Calculated properties

Sn₂CuAu [Pnnm, no. 58], (100)-oriented surface, film 10.5 angstroms in thickness / PBE+D3 (remark: doubtful) / density of electronic states g(E) within roughly 0.2 eV on either side of the Fermi level 0.443 states/eV per atom
Ga₂ZrScGe₂ [Amm2, no. 38], (010)-oriented surface, film 3.9 angstroms in thickness / DFT (LDA) (remark: doubtful) / density of electronic states g(E) within roughly 0.2 eV on either side of the Fermi level 0.603 states/eV per atom
α-Hf, (101̄0)-oriented surface, film 11.0 angstroms in thickness / DFT-PBE / density of electronic states g(E) within roughly 0.2 eV on either side of the Fermi level 1.267 states/eV per atom
PdPt [I4₁/amd, no. 141], (110)-oriented surface, film 5.6 angstroms in thickness / DFT-PBE / density of electronic states g(E) within roughly 0.2 eV on either side of the Fermi level 2.283 states/eV per atom
VNbC [P2₁/m, no. 11], (010)-oriented surface, film 7.5 angstroms in thickness / optB88-vdW / density of electronic states g(E) within roughly 0.2 eV on either side of the Fermi level 0.798 states/eV per atom
NiPt [C2/m], (100) surface, 8.7 Å film / DFT-PBEsol / density of electronic states g(E) within roughly 0.2 eV on either side of the Fermi level 1.702 states/eV per atom / degree of spin polarisation around EF -66.31 % / maximum local spin moment 0.835 μ_B
CaBe2Ge2 [P4/nmm] / PBEsol+D3 / density of electronic states g(E) within roughly 0.2 eV on either side of the Fermi level 0.140 states/eV per atom
AgCa [Cmcm, no. 63], (001)-oriented surface, film 9.1 angstroms in thickness / DFT-r2SCAN / density of electronic states g(E) within roughly 0.2 eV on either side of the Fermi level 0.553 states/eV per atom
HfPdBi [I4mm], (110) surface, 14.3 Å film / rev-vdW-DF2 / density of electronic states g(E) within roughly 0.2 eV on either side of the Fermi level 0.671 states/eV per atom
ordered Mg₀.₇₅Cd₀.₂₅, (111) thin film, with a thickness of about 8 Å / DFT (LDA) (remark: doubtful) / density of electronic states g(E) within roughly 0.2 eV on either side of the Fermi level 0.546 states/eV per atom
NbTaHfC₃ [Imm2, no. 44], (010)-oriented surface, film 6.7 angstroms in thickness / DFT-PBE / density of electronic states g(E) within roughly 0.2 eV on either side of the Fermi level 0.217 states/eV per atom
Al₁₂Mn [Im3̄, no. 204], (001)-oriented surface, film 7.4 angstroms in thickness / WC / density of electronic states g(E) within roughly 0.2 eV on either side of the Fermi level 0.421 states/eV per atom
CuTi [Pnma, no. 62], (100)-oriented surface, film 10.4 angstroms in thickness / DFT-r2SCAN / density of electronic states g(E) within roughly 0.2 eV on either side of the Fermi level 1.230 states/eV per atom
L11 CuNi / WC / density of electronic states g(E) within roughly 0.2 eV on either side of the Fermi level 0.911 states/eV per atom / ⟨vF⟩ 3.349 10⁵ m/s / maximum local spin moment 0.107 μ_B
TiGeSi [F222, no. 22], (110)-oriented surface, film 4.3 angstroms in thickness / DFT-PBEsol (remark: doubtful) / density of electronic states g(E) within roughly 0.2 eV on either side of the Fermi level 0.472 states/eV per atom
Zn₂CaSb₂ [P3̄m1, no. 164] / optB86b-vdW / density of electronic states g(E) within roughly 0.2 eV on either side of the Fermi level 0.045 states/eV per atom
CaHfIrZn [F-43m], (110) surface, 7.0 Å film / DFT-PBE / density of electronic states g(E) within roughly 0.2 eV on either side of the Fermi level 0.601 states/eV per atom
B31 NiSi / DFT-r2SCAN / density of electronic states g(E) within roughly 0.2 eV on either side of the Fermi level 0.271 states/eV per atom
anti-NiAs-type NbN, (101̄0)-oriented surface, film 7.8 angstroms in thickness / DFT (LDA) / density of electronic states g(E) within roughly 0.2 eV on either side of the Fermi level 0.469 states/eV per atom
NiCoSi₄ [C2/m, no. 12], (001)-oriented surface, film 12.9 angstroms in thickness / DFT-PBEsol / density of electronic states g(E) within roughly 0.2 eV on either side of the Fermi level 0.364 states/eV per atom
ordered Ta₀.₅Nb₀.₅P [P6̄m2, no. 187], (112̄0)-oriented surface, film 4.9 angstroms in thickness / DFT-PBE / density of electronic states g(E) within roughly 0.2 eV on either side of the Fermi level 0.955 states/eV per atom
GeSi₃C₃Sn [R3m, no. 160] / DFT-PBE / density of electronic states g(E) within roughly 0.2 eV on either side of the Fermi level 0.124 states/eV per atom
C40 Sn₂Hf, (0001)-oriented surface, film 10.3 angstroms in thickness / DFT-PBE / density of electronic states g(E) within roughly 0.2 eV on either side of the Fermi level 0.681 states/eV per atom
MnFe6 [C2/m], (001) surface, 11.3 Å film / DFT-PBE (remark: doubtful) / density of electronic states g(E) within roughly 0.2 eV on either side of the Fermi level 1.252 states/eV per atom / degree of spin polarisation around EF -7.69 % / maximum local spin moment 2.679 μ_B